Simulation summary

r²SCAN+rVV10 run on Bi₂Ca₃Li₃Sb [P6̄2m] finished: average atomic basin volume of lithium from Bader analysis = 4.1 Å³, average atomic basin volume of calcium from Bader analysis = 15.8 Å³, average atomic basin volume of bismuth from Bader analysis = 55.8 Å³, average atomic basin volume of antimony from Bader analysis = 60.6 Å³
r²SCAN run on RhNi₂Cr [Pmm2] finished: maximum ρλ over the transport axes = 15.8 ×10⁻¹⁶ Ω m²
r²SCAN run on Pt₄RhV [Cmc2₁] finished: hydrostatic bulk modulus = 247 GPa
r²SCAN run on Zn₃PdBa₂ [Fmmm] finished: hyperbolic window width = 0.00 eV, average interband ε₂ between 800 and 2500 nm = 32
r²SCAN+rVV10 run on As₂Cl₄F₆ [P4/n] finished: 16 component of the elastic stiffness tensor in Voigt notation = 0.1 GPa
r²SCAN+rVV10 run on C₂₄H₃₈N₆O₄P₂PdS₄ [P1̄] finished: electric field gradient (EFG) Vzz at phosphorus nuclei = -3.43 ×10²¹ V/m², ηQ(P) = 0.92
r²SCAN run on Ga₃Au₂Mg₃ [Cmcm] finished: 11 component of the elastic stiffness tensor in Voigt notation = 105 GPa, 12 component of the elastic stiffness tensor in Voigt notation = 59.4 GPa, 13 component of the elastic stiffness tensor in Voigt notation = 70.1 GPa, 22 component of the elastic stiffness tensor in Voigt notation = 126 GPa, 23 component of the elastic stiffness tensor in Voigt notation = 64.3 GPa, 33 component of the elastic stiffness tensor in Voigt notation = 78.4 GPa
r²SCAN+rVV10 run on BaGdAgPo3 [Cmcm] finished: avg. Bader charge (Ba) = 1.38 e, avg. Bader charge (Gd) = 1.69 e, avg. Bader charge (Ag) = -0.08 e, avg. Bader charge (Po) = -1.00 e
r²SCAN+rVV10 run on Sc₂Te₃ [Fdd2] finished: 44 component of the elastic stiffness tensor in Voigt notation = 30.2 GPa, 55 component of the elastic stiffness tensor in Voigt notation = 19.8 GPa, 66 component of the elastic stiffness tensor in Voigt notation = 36.1 GPa
HSE run on FeNi₂Ge [P2₁/m] finished: computed electronic band gap = 0.00 eV
r²SCAN run on Pd₈SbTe₂ [C2/m] finished: partial DOS of Pd 4d states at EF per eV and Pd atom = 0.28, partial DOS of Sb 5s states at EF per eV and Sb atom = 0.069, partial DOS of Sb 5p states at EF per eV and Sb atom = 0.45, partial DOS of Te 5s states at EF per eV and Te atom = 0.067, partial DOS of Te 5p states at EF per eV and Te atom = 0.43
r²SCAN run on TaSc₄N₅ [Immm] finished: NN Ta–N separation = 2.19 Å, NN Sc–N separation = 2.22 Å
r²SCAN+rVV10 run on AlKSe₂ [C2/c] finished: NN Al–Se separation = 2.39 Å, NN K–Se separation = 3.32 Å
r²SCAN run on AuTi₃O [Pm3̄m] finished: reflectance at 450 nm = 50 %, reflectance at 550 nm = 58 %, reflectance at 633 nm = 53 %, reflectance at 650 nm = 54 %
r²SCAN run on RuSr₂TlO₆ [C2/m] finished: electric field gradient (EFG) Vzz at ruthenium nuclei = -0.55 ×10²¹ V/m², ηQ(Ru) = 0.71, size of the Ru NMR quadrupolar coupling CQ = 6.07 MHz, highest nuclear quadrupole resonance frequency of ruthenium = 1.68 MHz
r²SCAN with spin–orbit coupling run on CrMn₃La₃SrO₁₂ [R3] finished: local orbital moment on Cr for spin quantisation along the c axis = -0.026 μ_B, orbital moment of Cr for a-axis magnetisation = -0.024 μ_B
r²SCAN run on W₃Sc₂O₁₂ [Pbcn] finished: electron density-of-states effective mass = 2.9 mₑ, effective DOS Nc (T = 300 K) = 1.3e+20 per cm³, energy separation between the two lowest conduction bands = 0.00 eV, mh = 6.8 mₑ, density of states effective mass of holes = 6.4 mₑ, 300 K effective density of valence-band states NV = 4.1e+20 per cm³
r²SCAN with spin–orbit coupling run on C₁₄H₁₆N₁₄Zn [C2/m] finished: energy separation of the spin-split valence bands = 0.00 meV, k-linear spin-splitting coefficient of the valence band = 0.00 eV Å, conduction-band spin splitting = 0.00 meV, spin-splitting parameter α of the conduction band = 0.00 eV Å
r²SCAN run on SnZn₂Ca₃ [Cmmm] finished: electric field gradient (EFG) Vzz at zinc nuclei = -1.90 ×10²¹ V/m², ηQ(Zn) = 0.17, size of the Zn NMR quadrupolar coupling CQ = 5.61 MHz, highest nuclear quadrupole resonance frequency of zinc = 1.67 MHz, electric field gradient (EFG) Vzz at tin nuclei = 7.53 ×10²¹ V/m², ηQ(Sn) = 0.48
r²SCAN run on CaLaPt4 [F-43m] finished: ε″ (interband, 3 eV) = 16, ε″ (interband, 5 eV) = 8.3
r²SCAN+rVV10 run on C12H18N4O6U [P-1] finished: N 2p PDOS per atom integrated over occupied states = 3.2, band center ε_2p − E_VBM of occupied N states = -4.37 eV, H 1s PDOS per atom integrated over occupied states = 0.6, band center ε_1s − E_VBM of occupied H states = -5.32 eV, U 6d PDOS per atom integrated over occupied states = 1.7, band center ε_6d − E_VBM of occupied U states = -3.63 eV
r²SCAN run on CuRu₃Zr₄ [Pmmm] finished: E_f = -0.56 eV per atom
r²SCAN run on AgMgF4 [P21/c] finished: 46 component of the elastic stiffness tensor in Voigt notation = -24.5 GPa
r²SCAN+rVV10 run on AcSbOS₂ [P4/nmm] finished: effective hole mass parallel to the ab plane = 0.088 mₑ, effective mass of holes in the c direction = 8.9 mₑ